formula, symmetry, system, theory, DOS within ~0.4 eV of EF [states/eV per atom]
Ni3InSnS2, "R-3m, no. 166", "Zn on the In site, 1-in-4 replacement", SCAN+rVV10, 0.429
YIrZn, "Cmcm, no. 63", "Pd on the Ir site, 1-in-12 replacement", r²SCAN+rVV10, 0.455